At the TASK level, the Al3 As3 In2 P2 (100) surface [Imm2] (6.1 Å film) shows an electron affinity of 4.43 eV.